Computed values

| compound | symmetry | system | theory | remark | result | experiment |
|---|---|---|---|---|---|---|
| Ti6NbAl5 | Cmmm, #65 | +2.4% biaxial strain in the (010) plane, other dimensions held | r2SCAN meta-GGA | - | calculated electronic band gap 0.00 eV | - |
| n-butane (C4H10) | - | -3.6% biaxial strain in the (001) plane | SCC-DFTB+LJ (tight binding) | - | conduction-band effective mass 1.13 m_0 | - |
| TaMnNi2 | I4/mmm, #139 | - | PET-OMat-S (machine-learned potential) | - | polycrystalline shear modulus in the Voigt-Reuss-Hill approximation 87.85 GPa; Young's modulus E in the Hill approximation 221.5 GPa; second-order elastic constant C11 216.4 GPa; second-order elastic constant C12 160.8 GPa; second-order elastic constant C13 77.54 GPa; second-order elastic constant C33 323.6 GPa | - |
| LaAlSiO5 | C2/c | - | AM05 | - | calculated lowest direct band-gap energy E_dir 5.147 eV | - |
| PdCuAsSeS | Cmc21, #36 | - | r2SCAN meta-GGA | - | formation energy from the elements -0.36 eV/atom | - |
| Hf4Mo | R-3m | - | DFT (PBEsol) | without LO-TO splitting | highest phonon wavenumber at q = 0 (without LO–TO splitting) 191 1/cm | - |
| La4Al2O | I4/mmm, #139 | - | mBEEF | - | density of states within about 0.2 eV of the Fermi energy 0.601 states/eV per atom | - |
| AgI3 | R-3m | at 1.5 GPa | CAM-B3LYP | - | calculated electronic band gap 3.26 eV | - |
| RhCu3 | I4/mmm | +1.2% shear strain between [100] and [001] | DFT (PBEsol) | - | calculated electronic band gap 0.00 eV | - |
| cinnabar HgTe | - | -3.6% uniaxial strain along [0001], other dimensions held | HSE06 hybrid DFT | - | E_onset (α = 10 μm⁻¹) 2.288 eV; reflectivity at 589 nm 37.97 %; refractive index at 589 nm 4.200; extinction coefficient at 589 nm 0.202; refractive index at 193 nm 1.095; extinction coefficient at 193 nm 1.751 | unstrained HgTe (F-43m): refractive index = 3.7 |
| InPSTe2 | Imm2, #44 | - | r2SCAN meta-GGA | doubtful: it includes the strain energy of another functional's geometry | formation energy from the elements 0.05 eV/atom | - |
| CuAlSe2 | Pmm2 | - | DFT (PBEsol) | - | relative energy E_rel (reference: I-42d ordering) 10.52 meV atom⁻¹ | - |
| HfSn2GeO8 | Cmmm | - | MACE-MPA-0 (machine-learned potential) | - | polycrystalline shear modulus in the Voigt-Reuss-Hill approximation 94.18 GPa; Young's modulus E in the Hill approximation 240.6 GPa; Poisson's ratio νH in the Hill approximation 0.278; speed of sound (longitudinal, polycrystalline) 6.524 km s⁻¹; polycrystalline transverse sound velocity 3.620 km s⁻¹; Debye temperature from elastic wave velocities 526.2 K | - |
| Cu2NiSn | R3m, #160 | - | AM05 | - | density of states within about 0.2 eV of the Fermi energy 0.419 states/eV per atom | - |
| Ni6SiGe | I4/mmm, #139 | - | r2SCAN meta-GGA | - | lattice constant a 4.951 Å; c-axis length 6.999 Å; density 8.766 g/cm3; mean nearest-neighbour distance 2.475 Å | - |
| BeZn5Te6 | P3m1, #156 | - | rVV10 | doubtful: it includes the strain energy of another functional's geometry | formation energy from the elements -0.37 eV/atom | - |